formula & space group & case & theory & EA [eV] \\
\hline
Sn$_{2}$GeSb$_{6}$Te$_{12}$ & - & nanosheet & HSE06@PBE & 4.12 \\
KNaTe & Pnma & (001) slab, slab thickness = 18.8 Å & DFT (PBE) & 1.75 \\